InGa4PN3Sb in Cm, monoclinic
functional: PET-OMat-S (machine-learned potential)
Voigt–Reuss–Hill shear modulus: 41.13 GPa
VRH-averaged elastic modulus E: 104.3 GPa
maximum zone-centre phonon frequency ω_max of the modelled cell: 589.8 1/cm
ν (Hill average): 0.269
longitudinal sound speed in the polycrystalline material: 4.772 km s⁻¹
polycrystalline shear wave velocity: 2.685 km s⁻¹